Simulation summary

| Crystal | Symmetry | Functional | ΔH_mix relative to RbAlS₂ (Ama2) and RbAlSe₂ (Ama2) [meV per atom] |
|---|---|---|---|
| ordered RbAlSe₁.₅S₀.₅ | Pm | HSE06 | -0.915 |